* titanium at the coincidence-lattice interface of iridium (111) with the nitrogen-terminated (0001) face of WC-type TaN, areal solute density 1/1.02 nm⁻², commensurate 16:13 surface cells, θ = 13.9°, ε(TaN) = 2.7%, 2.7%: RPBE (remark: the same calculation in r2SCAN missed its lab check; an idealized interface, with no sites tried inside the TaN; the fracture surfaces are metastable) change in Griffith work of interfacial separation per solute atom (Rice-Wang, negative if embrittling), solute on the TaN fracture surface 0.12 eV
* Cr at the Σ13 (31-40)[0001] symmetric tilt grain boundary in hcp Ru, solute concentration at the boundary of 1 atom/0.83 nm²: RPBE (remark: only its sign in r2SCAN was checked against measurements; the host has moments that may be an artifact) Rice-Wang change in work of separation per solute atom, solute at its most stable site on either fracture surface (negative if embrittling) 0.29 eV
* Mo at the Cu(111)/bcc Ta(110) coincidence interface, one solute per 0.78 nm² of interface, lattice-matched at 14:10 surface cells with a 10.2° twist, mismatch strain of 3.1% and -2.7% taken up by Ta: PBEsol (remark: the same calculation in r2SCAN missed its lab check; an idealized interface, with no sites tried inside the Ta; the conductor would break within itself first) change in Griffith work of interfacial separation per solute atom (Rice-Wang, negative if embrittling), solute on the copper fracture surface 1.01 eV
* Ir (fcc) sigma-7 (321)[-111] symmetric tilt grain boundary with Ta solute, solute concentration at the boundary of 1 atom/0.83 nm²: r²SCAN (remark: only its sign was checked against measurements) Rice-Wang ΔW_sep per solute, no solute migration to a better surface site after cleavage (< 0 embrittling) 0.26 eV, work of separation with solute minus that without, per area (solute not moved to another surface site after cleavage) 0.05 J/m^2
* Hf at the Σ17 (410)[001] symmetric tilt grain boundary in fcc Cu, one solute atom per 0.79 nm²: r²SCAN (remark: only its sign was checked against measurements) Rice-Wang change in work of separation per solute atom, solute at its most stable site on either fracture surface (negative if embrittling) 1.24 eV, Δ(2γ_int), solute at its most stable site on either fracture surface 0.25 J/m^2
* C at the Cu/β-Si₃N₄ coincidence phase boundary, (111) plane of Cu against (0001) plane of β-Si₃N₄, areal solute density 1/0.50 nm⁻², commensurate 9:1 surface cells, θ = 0°, ε(Si₃N₄) = -0.3%, -0.3%: PBEsol (remark: the same calculation in r2SCAN missed its lab check; an idealized interface, with no sites tried inside the Si3N4; the fracture surfaces are metastable; the conductor would break within itself first; holds only for this coverage, as the guest rebuilds the face; includes a transfer of charge that parted faces wouldn't have) change in Griffith work of interfacial separation per solute atom (Rice-Wang, negative if embrittling), solute on the Si₃N₄ fracture surface -1.09 eV
* W at the coincidence interface of Rh(111) with Ti(0001), one solute atom per 1.00 nm², matched at 16:13 surface cells, rotated by 13.9°, Ti strained by 1.6% and 1.6%: r²SCAN (remark: this method missed its lab check; an idealized interface, with no sites tried inside the Ti; the conductor would break within itself first) change in Griffith work of interfacial separation per solute atom (Rice-Wang, negative if embrittling), solute on the rhodium fracture surface -0.59 eV, ΔW_sep per unit area, solute staying with the Rh slab on separation -0.09 J/m^2
* V at the Mo/β-Si₃N₄ coincidence phase boundary, (110) plane of Mo against (0001) plane of β-Si₃N₄, areal solute density 1/1.05 nm⁻², commensurate 15:2 surface cells, θ = 19.5°, ε(Si₃N₄) = 3.6%, 1.5%: PBEsol (remark: the same calculation in r2SCAN missed its lab check; an idealized interface, with no sites tried inside the Si3N4; the fracture surfaces are metastable; the parted face has a broken bond, near which the guest sits; includes a transfer of charge that parted faces wouldn't have) change in Griffith work of interfacial separation per solute atom (Rice-Wang, negative if embrittling), solute on the Si₃N₄ fracture surface -1.29 eV
* Mn substituting for Si at the Σ5 (210)[001] symmetric tilt grain boundary in fluorite NiSi2, one solute atom per 1.30 nm²: PBEsol (remark: not checked against measurements; the cut leaves faces that lie above the crystal's plain ones) Rice-Wang change in work of separation per solute atom, solute at its most stable site on either fracture surface (negative if embrittling) 0.35 eV
* Rh at the Σ5 (310)/[001] symmetric tilt GB in body-centred cubic Mo, solute concentration at the boundary of 1 atom/0.78 nm²: PBEsol (remark: only its sign in r2SCAN was checked against measurements) Rice-Wang change in work of separation per solute atom, solute at its most stable site on either fracture surface (negative if embrittling) -0.52 eV
* Co substituting for Ru at the RuAl(110)/N-terminated TiN(111) coincidence interface, areal solute density 1/1.64 nm⁻², commensurate 13:21 surface cells, θ = 11.3°, ε(TiN) = 1.7%, -1.2%: RPBE (remark: the same calculation in r2SCAN missed its lab check; an idealized interface, with no sites tried inside the TiN) change in Griffith work of interfacial separation per solute atom (Rice-Wang, negative if embrittling), solute on the TiN fracture surface 0.62 eV
* nitrogen segregated at the Cu(111)∥Ti(0001) coincidence interface, one solute per 0.66 nm² of interface, lattice-matched at 4:3 surface cells with a 30° twist, mismatch strain of -0.6% and -0.6% taken up by Ti: RPBE (remark: the same calculation in r2SCAN missed its lab check; an idealized interface, with no sites tried inside the Ti; a lower, rearranged form isn't counted; the conductor would break within itself first) change in Griffith work of interfacial separation per solute atom (Rice-Wang, negative if embrittling), solute on the titanium fracture surface -0.93 eV